* Sr2AlNbO6 (Fm-3m), +1.5% biaxial strain in the (001) plane: DFT-PBEsol volume per atom 12.0 A^3/atom
* Ba7Y3O2 (#65): DFT-r2SCAN (remark: doubtful: it relaxed to a cell whose proportions differ from the given one's by over 8%) ΔEf -0.65 eV/atom
* Nb3Co4Ge4 (#71): SevenNet-l3i5 (machine-learned potential) volume per atom 14.1 A^3/atom
* C22H12S4 (P-1), at 3 GPa: r2SCAN+rVV10 electron effective mass 2.43 m_0
* C4H7I2NTe2 (#9), +1.2% uniaxial deformation along [001]: DFT-HSE06 maximum first-shell bond length around iodine 3.598 Å, mean transverse strain ε_trans -0.114 %
* YbPt5 (#8), (001) biaxial strain, ε = +1%: DFT-r2SCAN N(E) within ~0.2 eV of EF 0.784 states/eV per atom
* Y2Zr2Rh3 (R-3m), +1% biaxial strain in the (0001) plane, other dimensions held: DFT-r2SCAN N(E) within ~0.2 eV of EF 0.530 states/eV per atom, E_strain 2.760 meV atom⁻¹, half-trace of the in-plane stress tensor (compression negative) 2.294 GPa
* GdKS2 (#166): DFT-PBEsol total magnetic moment per atom 1.75 Bohr magnetons per atom